Computed values

Y2Ni3 (Cmce) by HSE06 => theoretical band gap 0.00 eV
VAu4 (C2/m), +1.2% [010]/[100] shear strain by HSE06 => theoretical band gap 0.00 eV
Y2Cu2S5 (P42/m) by HSEsol => theoretical band gap 0.00 eV
Sr2Ca4SeTe5 (C2/m), -2% [010] uniaxial strain by HSE06 => theoretical band gap 2.31 eV
Rh2Co (C2/m) by vdW-DF2 => theoretical band gap 0.00 eV
PbCd2SeTe2 (Cm) by r²SCANh => theoretical band gap 2.03 eV
TiIrCo4 (F-43m), +2.4% [001] uniaxial strain by WC => theoretical band gap 0.00 eV
CaMgV2O7 (C2) by HSE06 => theoretical band gap 4.83 eV